Simulation summary

Calculations on As2 La1 Pd2 Sr1 (Imm2) with PBEsol yield a cell parameter a of 4.295 Å, a cell length b of 16.64 Å, a lattice constant c of 7.466 Å, a D_calc of 7.333 g/cm³ and an average nearest-neighbor distance ⟨dNN⟩ of 2.722 Å.

Calculations on Co1 Ni4 Pd2 (R3m) with PBEsol+DMFT yield a max. long-lived d moment (PM state) of 1.548 μB, a maximum instantaneous local moment of a d shell of 1.875 μB and a quasi-particle mass in units of the bare band mass of 3.012.